First-principles data

* HfSnS3Se (space group Cm), -1.6% uniaxial strain along [010]: v2-sregTM mean density of states in a window of roughly ±0.2 eV centred on E_F 0.088 states/eV per atom
* HfS2 (space group Pca21): PBEsol shear modulus (VRH average) 47.39 GPa, polycrystalline Young's modulus (Hill) 123.0 GPa, ν_H 0.298, polycrystalline longitudinal elastic wave velocity v_l 4.829 km s⁻¹, v_t (polycrystal) 2.592 km s⁻¹
* In2Al2SbAs3 (space group Cmmm): r2SCAN volume per atom 22.0 Å^3/atom
* ordered Sn0.5Ge0.5 (space group P63mc): PET-OMAD-S (machine-learned potential) relative energy E_rel (reference: Amm2 structure) -76.98 meV/atom
* In3GaN3Sb (space group P3m1), uniaxial strain ε = +0.5% along [0001]: r2SCAN+rVV10 a 3.361 Å, lattice constant c 15.09 Å, crystal density 6.502 g/cm3, mean nearest-neighbour (NN) spacing 2.163 Å, minimum first-shell coordination distance d_min of N 1.923 Å, longest N bond length in the first coordination shell 2.212 Å
* H3Te2 (space group P1): PBEsol+D3(BJ) calculated min. direct gap 2.074 eV
* Ti3Si5C8 (space group P3m1): MACE-MPA-0 (machine-learned potential) ΔE_f -0.13 eV atom⁻¹
* Ti5Ta (space group P-62m): PBEsol mean density of states in a window of roughly ±0.2 eV centred on E_F 1.482 states/eV per atom
* UFe6Ge6 (space group P6/mmm): SevenNet-l3i5 (machine-learned potential) (remark: without LO-TO splitting) highest optical phonon frequency at Γ 288 cm-1
* PdAgSn6 (space group P-1), lattice parameters set to PdNiSn6 values: PBEsol mean nearest-neighbour (NN) spacing 2.618 Å, Ag-site bond length averaged over the 6 nearest neighbours 2.688 Å
* Rb2TlScCl6 (space group P4/mmm): PBEsol volume per atom 32.1 Å^3/atom
* VMnFeIn (space group F-43m), lattice parameters set to VMnFeAl values: MS-PBEl (remark: doubtful) magnetic moment 0.24 μ_B/atom
* HfZrSn2O8 (space group Pm): SevenNet-l3i5 (machine-learned potential) ΔE_f -2.44 eV atom⁻¹
* Sr3Fe3Si2SbO14 (space group P321), spin-parallel state: r2SCANh magnetic moment 0.65 μ_B/atom
* Ba2CaRuSe6 (space group I4/m): PBEsol mean density of states in a window of roughly ±0.2 eV centred on E_F 0.750 states/eV per atom, spin polarisation of the electronic states near the Fermi level -12.41 %, largest on-site spin moment 0.172 μ_B
* Y2TiHf3Ir6 (space group Immm): r2SCAN volume per atom 17.7 Å^3/atom
* RbNa2Li3P2 (space group R-3m): PBEsol elastic Debye temperature θ_D 305.6 K
* AsOF (space group Cc): optB88-vdW calculated bandgap energy 4.23 eV
* GaAl5P4Sb2 (space group Cm): PBEsol ΔE_f -0.35 eV atom⁻¹
* HfVCo2B6 (space group C2/m): HSE06 (remark: doubtful: it includes the strain energy of another functional's geometry) ΔE_f -0.54 eV atom⁻¹
* Sr2PdLi (space group P4/mmm): PBEsol lowest Γ-point phonon frequency excluding acoustic modes (imaginary reported as negative) 57.18 cm-1
* CaH2S2 (space group P-3m1): r2SCAN+rVV10 volume per atom 19.0 Å^3/atom
* CdPb3Se2Te2 (space group R3m), lattice parameters set to MgPb3Se2Te2 values: PBEsol m_h* (harmonic average over directions) 0.277 m₀
* Pt4Te (space group P-421c): HSE06 calculated bandgap energy 0.00 eV